1. Na3Ac3Se2S4 (space group P-3m1, trigonal): DFT-r2SCAN high-frequency dielectric constant 4.65, frequency of the lowest-lying optical mode 25 1/cm, ω_max(Γ) with LO–TO splitting 259 1/cm, in-phase vibration frequency of Na and its periodic replicas 132 1/cm
2. alpha-NaFeO2-type SrHfN2: r2SCAN+rVV10 electron effective mass 0.28 m0
3. TiMoC2 (space group R-3m, rhombohedral): DFT-r2SCAN calculated energy gap 0.0 eV
4. TaNb3O10 (space group P1, triclinic): DFT-r2SCAN net magnetic moment μ 0.0 μB/atom
5. Li2Mg2In (space group R-3m, rhombohedral): DFT-r2SCAN mass per unit volume 2.90 g cm⁻³, ΔE vs. competing phases 15 meV/atom, cohesive energy Ec 2.02 eV/atom, Fermi-level density of states 0.22 per eV per atom
6. SrZnSb2 (space group P21/m, monoclinic): r2SCAN+rVV10 ΔHf -0.7 eV/atom
7. BiScMoO6 (space group Pca21, orthorhombic): DFT-r2SCAN atomic volume 13 Å³/atom
8. Tb2(AsO4)(PO4) (space group Pc, monoclinic): DFT-r2SCAN K0 131 GPa
9. LuPd2Au (space group I-4m2, tetragonal): phonons alone in r2SCAN, at 300 K mean free path of conduction electrons at 300 K with the r2SCAN meta-GGA 23.9 nm
10. La3Ge2IBr2 (space group C2/m): r2SCAN+rVV10 net magnetic moment μ 0.0 μB/atom
11. YCdPb (space group P-62m, hexagonal): DFT-r2SCAN net magnetic moment μ 0.0 μB/atom
12. Cd(SCN)2 (space group C2/m, monoclinic): DFT-r2SCAN ΔHf 0.1 eV/atom [observed: Cd(SCN)2 (phase not stated): formation enthalpy 12.43 kcal/mol (298 K)]
13. Li2O2 (space group P-62m, hexagonal): DFT-r2SCAN effective hole mass mh* along the direction of largest mass 3.35 m0, energy separation to the next band at the valence band maximum 0.00 eV, smallest vertical gap to the next band up among states near the conduction band edge 0.07 eV, closest approach in energy of the top valence band to the next lower band around the VBM 0.00 eV, magnitude of the exchange splitting of the conduction band edge 0.00 eV, energy separation between the VBM and the opposite-spin valence band edge 0.00 eV
14. LiGa2Al (space group P4/mmm, tetragonal): DFT-PBEsol net magnetic moment μ 0.0 μB/atom
15. BiGeAsO6 (space group P312, trigonal): DFT-r2SCAN ΔHf -1.5 eV/atom
16. K2Na3(CN2)2(N3) (space group P1, triclinic): DFT-r2SCAN high-frequency dielectric constant 2.65, frequency of the lowest-lying optical mode 64 1/cm, ω_max(Γ) with LO–TO splitting 2204 1/cm, in-phase vibration frequency of Na and its periodic replicas 169 1/cm
17. BaSrBiTaO6 (space group Pc, monoclinic): a calculation of effective masses (r2SCAN on HSE06's structure, without spin-orbit coupling) hole effective mass in the lightest direction 0.52 m0, effective hole mass mh* along the direction of largest mass 1.07 m0, energy separation to the next band at the valence band maximum 0.08 eV, smallest vertical gap to the next band up among states near the conduction band edge 0.21 eV, closest approach in energy of the top valence band to the next lower band around the VBM 0.00 eV, magnitude of the exchange splitting of the conduction band edge 0.00 eV
18. CdAl2Te4 (space group P-3m1): DFT-r2SCAN electron DOS mass 0.31 m0, lightest principal electron mass 0.21 m0, electron effective mass in the heaviest direction 0.30 m0, CB to CB+1 separation ΔE at the CBM k-point 0.51 eV, valence-band DOS effective mass 5.12 m0, hole effective mass in the lightest direction 0.54 m0
19. Ca2CdWO6 (space group R3, rhombohedral): DFT-r2SCAN net magnetic moment μ 0.0 μB/atom
20. Pb2GaNbO6 (space group Cm, monoclinic): r2SCAN, averaged at 300 K ⟨mh*⟩ 0.75 m0
21. TaNiP (space group Pnma, orthorhombic): r2SCAN, from the optical spectrum Drude plasma energy ħω_p 2.41 eV
22. Ta2V3Ga (space group P63/mmc, hexagonal), pair: Ga V: a learned potential, in random cells that it relaxed and DFT didn't MLIP ordering energy (MLIP-relaxed cells, no DFT relaxation) 17 meV/atom
23. NbP5O15 (space group C2, monoclinic): r2SCAN, of the electrons alone, at long wavelengths refractive index n 1.692, birefringence magnitude 0.064
24. ScNi4Ga (space group F-43m, cubic), element: Ni: DFT-r2SCAN average Ni 2p3/2 screening shift -0.25 eV
25. SrPbI4 (space group Pmc21): DFT-HSE06 calculated smallest valence-to-conduction band separation at the same k-point 3.21 eV
26. Cu2SnS2 (space group P-3m1, trigonal): r2SCAN, averaged at 300 K ⟨mh*⟩ 0.582 m0
27. Ge2BiP3 (space group Pnma, orthorhombic), temperature: 300, bands: hse06, carriers: holes, doping: 19: AMSET without the carriers' screening of phonons (r2SCAN's bands fitted to HSE06's, with spin-orbit coupling) POP share of the total hole scattering rate at 300 K (pure crystal) 84 %, polar optical phonon scattering rate of holes in the pure crystal at 300 K 16.9 per ps, Seebeck coefficient calculated with AMSET at 300 K and a hole concentration of 10¹⁹ cm⁻³ 336 uV/K
28. ZrTe2Br5 (space group C2/m, monoclinic): r2SCAN+D4 mass per unit volume 4.42 g cm⁻³, ΔE vs. competing phases 1 meV/atom
29. Zr2CSb2 (space group P-3m1, trigonal): r2SCAN+rVV10 ΔHf -0.7 eV/atom
30. LiWO2N (space group Cc): r2SCAN+rVV10 (remark: without LO-TO splitting) top zone-centre optical mode 1067 1/cm
31. W2B7 (space group P63/mmc): DFT-r2SCAN TDDFT reflectance at 58.4 nm 46.3 %, TDDFT reflectance at 30.4 nm 0.60 %, attenuation length at a wavelength of 58.4 nm from time-dependent DFT 6.4 nm, attenuation length at a wavelength of 30.4 nm from time-dependent DFT 28.0 nm
32. Ca2SbO3(OH)3 (space group P63cm, hexagonal): a learned potential, harmonic, on a structure that the potential relaxed and DFT didn't minimum optical mode frequency at Γ from a machine-learning force field (MLFF, imaginary modes negative) 36 1/cm, highest Γ-point phonon frequency without LO-TO splitting (machine-learning potential) 3130 1/cm, minimum phonon frequency over cell-doubling q-points with a machine-learned interatomic potential (negative values denote imaginary frequencies) 26 1/cm, largest imaginary phonon frequency from a machine-learning potential (given as negative, 0 if none) 0 1/cm, phonon ω_max (MLIP) 3138 1/cm, average vibrational frequency calculated with a machine-learned force field 690 1/cm